Computed values

compound & symmetry & system & functional & remark & result \\
\hline
InGaZnO4 (R3m) containing 1.4×10²¹ cm⁻³ of Sc_Zn defects (11.1% of Zn sites) & - & crystal with separate Ga and Zn layers, neutral dopants in a periodic supercell, undoped r2SCAN lattice parameters, without SOC & HSE06 on r2SCAN geometries & not checked against measurements & n/ND 1; theoretical energy gap of the pure host crystal 2.995 eV \\
adsorbed SiCl3I on the Mo–Si-terminated t-MoSi2(110) surface (t = tetragonal) & - & - & r2SCAN+rVV10//rev-vdW-DF2 & the same calculation in rev-vdW-DF2 missed its lab check on binding energies & free energy of adsorption with harmonic vibrational contributions at 200 °C and 10 Pa -0.85 eV; free energy of adsorption with harmonic vibrational contributions at 300 °C and 10 Pa -0.59 eV; free energy of adsorption with harmonic vibrational contributions at 400 °C and 10 Pa -0.34 eV \\
RhAl & Pm-3m & Sc migration by the vacancy mechanism, on Al's site, paired with a vacancy of Al, rich limits set by the pure elements or spontaneous vacancies, ignoring other compounds & RPBE on r2SCAN geometries & the same calculation in r2SCAN missed its lab check; diffusion in real samples may be far faster & Ea for diffusion, equilibrium cv, Rh-rich 2.00 eV; Ea for diffusion, equilibrium cv, Al-rich 3.59 eV \\
Si3N4/Al0.25Ga0.75N (polar faces) & - & N atom (bonded to 4 Si at 1.78 to 1.95 Å; 3.5 Å from the defect's centre; 3.5 Å into the amorphous Si3N4 from the interface at the metal face (0001) of Al0.25Ga0.75N) at an N vacancy (charge +3; 5.3 Å into the amorphous Si3N4 from the interface at the N face (000-1) of Al0.25Ga0.75N) in a stack & HSE06 ΔSCF & atoms' shifts narrowly missed their lab check; one small model of the interface; includes a wider rearrangement of the stack; atoms move off their sites; includes this model's interface dipole & N 1s core-level shift relative to the mean binding energy inside defect-free Al0.25Ga0.75N 2.50 eV \\
O vacancy near the interface of monoclinic-phase HfO2(001) on an amorphous SiO2 layer & - & interface 1, 0.7 Å deep in the monoclinic HfO2 & HSE06 & one site in one model; the defect moves or rebonds away from this site; its rebonding leaves an atom further out short of a bond; this method missed its lab check & height of the +2/0 charge-state transition level above the valence band maximum of monoclinic HfO2 4.59 eV; height of the 0/-1 charge-state transition level above the valence band maximum of monoclinic HfO2 5.03 eV; height of the -1/-2 charge-state transition level above the valence band maximum of monoclinic HfO2 5.20 eV \\
O vacancy with added NH near the interface of amorphous HfO2 on amorphous In2O3 & - & 2.0 Å from interface 1 on the amorphous HfO2 side & r2SCAN & one site in one model; a lower state of another sort isn't counted; a lower structure may be missing; the passivant doesn't stay bonded at the defect; the defect moves or rebonds away from this site; a nearby site is lower; not checked against measurements & binding energy relative to an isolated NH radical (positive if bound) with the Fermi level at the valence band maximum of amorphous In2O3 5.13 eV \\
m-hafnia & - & complex formed by interstitial copper and a tin-for-hafnium substitution (Cu(i)–Sn(Hf)), charge +2, spin 1/2, about C1 symmetry, nucleus: Cu with 4 O at 1.90 to 1.93 Å, 1 Sn at 2.53 Å and 1 Hf at 2.56 Å, part of the defect and with the most spin & r2SCAN on HSE06 geometries & transition-metal guests' couplings missed their lab check; much of the isotropic part may be the PAW potential's error; the orbital term is left out, and may be large & isotropic ⁶³Cu HFCC -347 MHz \\
a-GaZnO (Ga:Zn = 1:1) & - & Zn atom (neighbours O at 1.89, 2.02, 2.06 and 2.15 Å; nearest metal Ga at 2.80 Å; 2.44 Å from the defect) at interstitial H (charge +1; as a hydroxyl; nearest metals Zn at 2.4 Å, Zn at 2.5 Å, Zn at 2.5 Å, Ga at 3.0 Å and Zn at 3.0 Å) & r2SCAN & such values missed their lab check; a learned potential made the glass & C_Q(⁶⁷Zn) -25.2 MHz; quadrupolar asymmetry 0.56 \\